DFT (r2SCAN) run on SrGa4O7 (C2/c) finished: electron DOS mass m_de = 0.37 m0, effective density of states in the conduction band at 300 K = 5.7e+18 per cm³, energy separation to the next conduction band = 2.64 eV, effective mass (holes) = 2.9 m0, DOS effective mass m*_DOS (holes) = 6.9 m0, effective valence band density of states (300 K) = 4.5e+20 per cm³
DFT (r2SCAN) run on Ra2ScNpO6 (Fm-3m) finished: electron DOS mass m_de = 21 m0, effective density of states in the conduction band at 300 K = 2.4e+21 per cm³, energy separation to the next conduction band of the same spin = 0.00 eV, effective mass (holes) = 5.1 m0, DOS effective mass m*_DOS (holes) = 5.0 m0, effective valence band density of states (300 K) = 2.8e+20 per cm³
DFT (r2SCAN) run on CaAc2ZrO6 (P21/c) finished: electron DOS mass m_de = 1.7 m0, effective density of states in the conduction band at 300 K = 5.6e+19 per cm³, energy separation to the next conduction band = 0.18 eV, effective mass (holes) = 4.1 m0, DOS effective mass m*_DOS (holes) = 6.5 m0, effective valence band density of states (300 K) = 4.2e+20 per cm³
r2SCAN+rVV10 run on Rb3OCl (Pnma) finished: electron DOS mass m_de = 0.39 m0, effective density of states in the conduction band at 300 K = 6.1e+18 per cm³, energy separation to the next conduction band = 0.69 eV, effective mass (holes) = 10 m0, DOS effective mass m*_DOS (holes) = 15 m0, effective valence band density of states (300 K) = 1.5e+21 per cm³
r2SCAN+rVV10 run on Hg3SiS2F6 (P-3m1) finished: electron DOS mass m_de = 0.73 m0, effective density of states in the conduction band at 300 K = 1.6e+19 per cm³, energy separation to the next conduction band = 1.59 eV, effective mass (holes) = 4.2 m0, DOS effective mass m*_DOS (holes) = 11 m0, effective valence band density of states (300 K) = 9.7e+20 per cm³
DFT (r2SCAN) run on NaMgRhF6 (P-31c) finished: electron DOS mass m_de = 33 m0, effective density of states in the conduction band at 300 K = 4.8e+21 per cm³, energy separation to the next conduction band = 0.00 eV, effective mass (holes) = 45 m0, DOS effective mass m*_DOS (holes) = 45 m0, effective valence band density of states (300 K) = 7.6e+21 per cm³
r2SCAN+rVV10 run on AgAlSe2 (P-4m2) finished: electron DOS mass m_de = 0.16 m0, effective density of states in the conduction band at 300 K = 1.7e+18 per cm³, energy separation to the next conduction band = 1.35 eV, effective mass (holes) = 1.0 m0, DOS effective mass m*_DOS (holes) = 2.6 m0, effective valence band density of states (300 K) = 1.1e+20 per cm³
r2SCAN+U run on LiAc3Co2O9 (P-3m1) finished: electron DOS mass m_de = 2.1 m0, effective density of states in the conduction band at 300 K = 7.8e+19 per cm³, energy separation to the next conduction band of the same spin = 0.34 eV, effective mass (holes) = 3.4 m0, DOS effective mass m*_DOS (holes) = 6.2 m0, effective valence band density of states (300 K) = 3.9e+20 per cm³
r2SCAN+rVV10 run on Na2HfI6 (R-3) finished: electron DOS mass m_de = 5.9 m0, effective density of states in the conduction band at 300 K = 3.6e+20 per cm³, energy separation to the next conduction band = 0.05 eV, effective mass (holes) = 0.84 m0, DOS effective mass m*_DOS (holes) = 1.1 m0, effective valence band density of states (300 K) = 2.8e+19 per cm³
DFT (r2SCAN) run on SrPb2UO8 (Cmmm) finished: electron DOS mass m_de = 1.5 m0, effective density of states in the conduction band at 300 K = 4.5e+19 per cm³, energy separation to the next conduction band = 0.62 eV, effective mass (holes) = 1.2 m0, DOS effective mass m*_DOS (holes) = 6.1 m0, effective valence band density of states (300 K) = 3.8e+20 per cm³
DFT (r2SCAN) run on GaSbO4 (Cmmm) finished: electron DOS mass m_de = 0.25 m0, effective density of states in the conduction band at 300 K = 3.1e+18 per cm³, energy separation to the next conduction band = 4.14 eV, effective mass (holes) = 1.5 m0, DOS effective mass m*_DOS (holes) = 1.4 m0, effective valence band density of states (300 K) = 4.4e+19 per cm³
DFT (r2SCAN) run on NaPb2GaO6 (R3) finished: electron DOS mass m_de = 0.26 m0, effective density of states in the conduction band at 300 K = 3.2e+18 per cm³, energy separation to the next conduction band = 3.48 eV, effective mass (holes) = 5.6 m0, DOS effective mass m*_DOS (holes) = 17 m0, effective valence band density of states (300 K) = 1.7e+21 per cm³